DFT results

- Fr2AgTlI6 (space group Fm-3m, #225), Cd-for-Tl substitution, 1 in 4: PBEsol (remark: doubtful) substitution energy -0.01 eV